Formula	Space group	Functional	Net magnetic moment [μB/atom]
orthorhombic FeCo5	Cmmm	r²SCAN	2.07